First-principles data

amorphous InGaZnO4, O atom (bonded to 1 In, 2 Ga and 1 Zn; 3.11 Å from the defect) at an O vacancy (charge 0; the missing O was bonded to 3 In and 1 Ga; nearest metals In at 1.9 Å, In at 2.0 Å, In at 2.5 Å, Ga at 2.5 Å and Ga at 2.9 Å)
functional: r²SCAN
remark: not checked against measurements; a learned potential made the glass; with the core hole its sign may differ
initial-state ΔBE(O 1s) vs. the O mean in the defect-free film: 0.91 eV
change in the atom's initial-state O 1s binding energy on introducing the defect: -0.08 eV

amorphous gallium-zinc oxide (5:1 Ga:Zn), O atom (bonded to 3 Ga; to 2 Ga and 1 Zn without the defect; 3.54 Å from the defect) at interstitial H (charge +1; as a hydroxyl; nearest metals Ga at 2.3 Å, Ga at 2.4 Å, Ga at 2.5 Å, Ga at 2.5 Å and Ga at 3.1 Å)
functional: r²SCAN
remark: not checked against measurements; a learned potential made the glass; without the cell's charged background, about 0.2 eV higher per unit of positive charge; with the core hole its sign may differ
initial-state ΔBE(O 1s) vs. the O mean in the defect-free film: 0.42 eV
change in the atom's initial-state O 1s binding energy on introducing the defect: 0.38 eV

amorphous indium-zinc oxide (1:3 In:Zn), O atom (bonded to 1 In and 3 Zn; 3.89 Å from the defect) at an O vacancy (charge 0; the missing O was bonded to 1 In and 3 Zn; nearest metals Zn at 1.7 Å, In at 1.9 Å, Zn at 1.9 Å, Zn at 2.2 Å and Zn at 3.0 Å)
functional: r²SCAN
remark: not checked against measurements; a learned potential made the glass; it may ionize in a larger cell; with the core hole its sign may differ
initial-state ΔBE(O 1s) vs. the O mean in the defect-free film: -0.28 eV
change in the atom's initial-state O 1s binding energy on introducing the defect: 0.00 eV

amorphous In-Ga-Zn oxide (In:Ga:Zn = 2:3:1), O atom (bonded to 1 In, 1 Ga and 1 Zn; 3.83 Å from the defect) at an O vacancy holding one H (charge -1; as H on metal; the missing O was bonded to 2 In, 1 Ga and 1 Zn; nearest metals In at 1.5 Å, In at 1.8 Å, In at 2.6 Å, In at 2.8 Å and Ga at 3.4 Å)
functional: r²SCAN
remark: not checked against measurements; a learned potential made the glass; metals trap two of the electrons, and in HSE06 such forms are almost never as stable as charge +1; without the cell's charged background, about 0.2 eV higher per unit of positive charge; with the core hole its sign may differ
initial-state ΔBE(O 1s) vs. the O mean in the defect-free film: -0.03 eV
change in the atom's initial-state O 1s binding energy on introducing the defect: -0.20 eV

amorphous oxide with a metal composition of In:Ga:Zn = 3:1:1, O atom (bonded to 1 In and 2 Ga; 3.75 Å from the defect) at an O vacancy holding one H (charge +1; as H on metal; the missing O was bonded to 2 In and 1 Zn; nearest metals In at 1.8 Å, Zn at 1.9 Å, In at 2.1 Å, In at 3.3 Å and Zn at 3.4 Å)
functional: r²SCAN
remark: not checked against measurements; a learned potential made the glass; includes a lasting rearrangement of the glass; without the cell's charged background, about 0.2 eV higher per unit of positive charge; with the core hole its sign may differ
initial-state ΔBE(O 1s) vs. the O mean in the defect-free film: -0.36 eV
change in the atom's initial-state O 1s binding energy on introducing the defect: -0.09 eV

amorphous In-Zn oxide (In:Zn = 1:1), O atom (bonded to 4 In; 3.38 Å from the defect) at interstitial H (charge +1; as a hydroxyl; nearest metals In at 2.6 Å, Zn at 2.6 Å, In at 2.7 Å, In at 2.9 Å and In at 3.0 Å)
functional: r²SCAN
remark: not checked against measurements; a learned potential made the glass; includes a lasting rearrangement of the glass; without the cell's charged background, about 0.2 eV higher per unit of positive charge; with the core hole its sign may differ
initial-state ΔBE(O 1s) vs. the O mean in the defect-free film: 0.43 eV
change in the atom's initial-state O 1s binding energy on introducing the defect: -0.11 eV

amorphous In-Ga-Zn oxide (In:Ga:Zn = 5:1:6), O atom (bonded to 2 In and 2 Zn; 3.11 Å from the defect) at interstitial H (charge +1; as a hydroxyl; nearest metals Zn at 2.4 Å, Zn at 2.6 Å, In at 2.7 Å, In at 2.9 Å and Zn at 3.0 Å)
functional: r²SCAN
remark: not checked against measurements; a learned potential made the glass; without the cell's charged background, about 0.2 eV higher per unit of positive charge; with the core hole its sign may differ
initial-state ΔBE(O 1s) vs. the O mean in the defect-free film: -0.16 eV
change in the atom's initial-state O 1s binding energy on introducing the defect: 0.01 eV

amorphous gallium-zinc oxide (2:1 Ga:Zn), O atom (bonded to 2 Ga and 1 Zn; 3.60 Å from the defect) at an O vacancy holding one H (charge -1; as H on metal; the missing O was bonded to 2 Ga and 1 Zn; nearest metals Ga at 1.4 Å, Zn at 1.5 Å, Ga at 2.1 Å, Zn at 3.1 Å and Ga at 3.3 Å)
functional: r²SCAN
remark: not checked against measurements; a learned potential made the glass; metals trap two of the electrons, and in HSE06 such forms are almost never as stable as charge +1; without the cell's charged background, about 0.2 eV higher per unit of positive charge; with the core hole its sign may differ
initial-state ΔBE(O 1s) vs. the O mean in the defect-free film: 0.08 eV
change in the atom's initial-state O 1s binding energy on introducing the defect: -0.03 eV

amorphous oxide with a metal composition of In:Ga:Zn = 2:1:1, O atom (bonded to 1 Ga and 3 Zn; 3.82 Å from the defect) at an O vacancy holding two H (charge +2; as one H on metal and a hydroxyl; the missing O was bonded to 1 In, 1 Ga and 1 Zn; nearest metals Ga at 1.8 Å, Zn at 2.1 Å, In at 2.1 Å, Ga at 3.0 Å and Zn at 3.6 Å)
functional: r²SCAN
remark: not checked against measurements; a learned potential made the glass; includes a lasting rearrangement of the glass; without the cell's charged background, about 0.2 eV higher per unit of positive charge; with the core hole its sign may differ
initial-state ΔBE(O 1s) vs. the O mean in the defect-free film: 0.55 eV
change in the atom's initial-state O 1s binding energy on introducing the defect: 0.06 eV

amorphous indium-gallium oxide (2:1 In:Ga), O atom (neighbours Ga at 1.93 Å (which has 5 O), In at 2.11 Å (6 O), In at 2.18 Å (5 O); 1.87 Å from the defect) at an O vacancy (charge +2; the missing O was bonded to 3 In and 1 Ga; nearest metals Ga at 2.1 Å, In at 2.2 Å, In at 2.6 Å, In at 2.6 Å and Ga at 3.3 Å)
functional: r²SCAN
remark: not checked against measurements; a learned potential made the glass; without the cell's charged background, about 0.2 eV higher per unit of positive charge; with the core hole its sign may differ
initial-state ΔBE(O 1s) vs. the O mean in the defect-free film: 0.62 eV
change in the atom's initial-state O 1s binding energy on introducing the defect: 0.81 eV

amorphous indium-gallium oxide (3:1 In:Ga), O atom (bonded to 4 In; 3.09 Å from the defect) at interstitial H (charge -1; as H on metal; nearest metals Ga at 1.7 Å, In at 1.7 Å, Ga at 2.6 Å, In at 2.9 Å and In at 3.4 Å)
functional: r²SCAN
remark: not checked against measurements; a learned potential made the glass; usually not the lowest form at this charge; includes a lasting rearrangement of the glass; without the cell's charged background, about 0.2 eV higher per unit of positive charge; with the core hole its sign may differ
initial-state ΔBE(O 1s) vs. the O mean in the defect-free film: 0.38 eV
change in the atom's initial-state O 1s binding energy on introducing the defect: -0.15 eV

amorphous oxide with a metal composition of In:Ga:Zn = 3:1:2, O atom (bonded to 1 Ga and 3 Zn; to 1 Ga and 2 Zn without the defect; 3.96 Å from the defect) at an O vacancy (charge +2; the missing O was bonded to 1 In and 3 Zn; nearest metals Zn at 2.2 Å, In at 2.3 Å, Zn at 2.5 Å, Zn at 2.5 Å and Zn at 3.4 Å)
functional: r²SCAN
remark: not checked against measurements; a learned potential made the glass; without the cell's charged background, about 0.2 eV higher per unit of positive charge; with the core hole its sign may differ
initial-state ΔBE(O 1s) vs. the O mean in the defect-free film: 0.69 eV
change in the atom's initial-state O 1s binding energy on introducing the defect: 0.56 eV

amorphous oxide with a metal composition of In:Ga:Zn = 1:3:2, O atom (bonded to 2 Ga and 2 Zn; 3.34 Å from the defect) at an O vacancy (charge +2; the missing O was bonded to 1 In, 1 Ga and 2 Zn; nearest metals In at 2.4 Å, Zn at 2.5 Å, Zn at 2.8 Å, Ga at 3.0 Å and Ga at 3.3 Å)
functional: r²SCAN
remark: not checked against measurements; a learned potential made the glass; without the cell's charged background, about 0.2 eV higher per unit of positive charge; with the core hole its sign may differ
initial-state ΔBE(O 1s) vs. the O mean in the defect-free film: 0.66 eV
change in the atom's initial-state O 1s binding energy on introducing the defect: -0.11 eV

amorphous oxide with a metal composition of In:Ga:Zn = 4:2:3, O atom (bonded to 3 In; 3.61 Å from the defect) at interstitial H (charge -1; as H on metal; nearest metals In at 1.9 Å, In at 2.1 Å, In at 3.0 Å, Zn at 3.3 Å and Ga at 3.6 Å)
functional: r²SCAN
remark: not checked against measurements; a learned potential made the glass; usually not the lowest form at this charge; without the cell's charged background, about 0.2 eV higher per unit of positive charge; with the core hole its sign may differ
initial-state ΔBE(O 1s) vs. the O mean in the defect-free film: -0.31 eV
change in the atom's initial-state O 1s binding energy on introducing the defect: 0.02 eV

amorphous oxide with a metal composition of In:Ga:Zn = 1:2:1, O atom (bonded to 1 In, 2 Ga and 1 Zn; 3.96 Å from the defect) at an O vacancy holding one H (charge +1; as H on metal; the missing O was bonded to 1 In and 2 Ga; nearest metals Ga at 1.9 Å, In at 2.0 Å, Ga at 2.9 Å, In at 3.1 Å and Zn at 3.3 Å)
functional: r²SCAN
remark: not checked against measurements; a learned potential made the glass; includes a lasting rearrangement of the glass; without the cell's charged background, about 0.2 eV higher per unit of positive charge; with the core hole its sign may differ
initial-state ΔBE(O 1s) vs. the O mean in the defect-free film: 0.01 eV
change in the atom's initial-state O 1s binding energy on introducing the defect: 0.10 eV

amorphous oxide with a metal composition of In:Ga:Zn = 5:1:3, O atom (bonded to 2 In, 1 Ga and 1 Zn; 2.91 Å from the defect) at an O vacancy holding two H (charge +2; as one H on metal and a hydroxyl; the missing O was bonded to 2 In and 1 Zn; nearest metals In at 2.0 Å, In at 2.1 Å, Zn at 2.3 Å, In at 3.2 Å and Zn at 3.3 Å)
functional: r²SCAN
remark: not checked against measurements; a learned potential made the glass; without the cell's charged background, about 0.2 eV higher per unit of positive charge; with the core hole its sign may differ
initial-state ΔBE(O 1s) vs. the O mean in the defect-free film: 0.15 eV
change in the atom's initial-state O 1s binding energy on introducing the defect: 0.12 eV